Calculated properties

formula; case; method; result
bare Rh(111) surface; ordered monolayer of the thiol C11H24S (R-SH → RS* + ½ H2, R = undecyl), 5.36 molecules per square nanometre, with 1 in the computational cell; rev-vdW-DF2; "number of gauche torsions along the tails, N_g 0 per cell; mean molecule–substrate bond count 3 per molecule; mean bonding distance between sulfur in the molecule and rhodium in the surface 2.45 Å"
bare Ni(111); ordered monolayer of the carboxylic acid C12H24O2 (R-COOH → RCOO* + ½ H2, R = undecyl), 4.81 molecules per nm², 1 per cell; rev-vdW-DF2; "number of gauche torsions along the tails, N_g 0 per cell; mean molecule–substrate bond count 2 per molecule; mean bonding distance between oxygen in the molecule and nickel in the surface 1.94 Å"
pristine Ta-terminated θ-TaN (0001) surface; ordered monolayer of the thiol C12H26S (R-SH → RS* + ½ H2, R = dodecyl), 3.84 molecules per square nanometre, with 2 in the computational cell; rev-vdW-DF2; "number of gauche torsions along the tails, N_g 0 per cell; mean molecule–substrate bond count 3 per molecule; mean bonding distance between sulfur in the molecule and tantalum in the surface 2.54 Å"
bare Nb(110) surface; ordered monolayer of the phosphonic acid C8H19O3P (R-PO(OH)2 → RPO3H* + ½ H2, R = octyl), 3.72 molecules per square nanometre, with 2 in the computational cell; rev-vdW-DF2; "number of gauche torsions along the tails, N_g 0 per cell; mean molecule–substrate bond count 3 per molecule; mean bonding distance between oxygen in the molecule and niobium in the surface 2.26 Å"